{"formula": "BiSn5Se7", "sg": "Cmcm, #63", "xc": "r2SCAN+rVV10", "free-carrier plasma frequency [eV]": 2.06, "rms band velocity at the Fermi level [×10⁵ m/s]": 3.38, "product of resistivity and mean free path [×10⁻¹⁶ Ω m²]": 43.9, "lowest plasma frequency ω_p [eV]": 1.62, "ω_p,max [eV]": 2.51, "product of resistivity and electron mean free path along the most favourable axis [×10⁻¹⁶ Ω m²]": 31.6}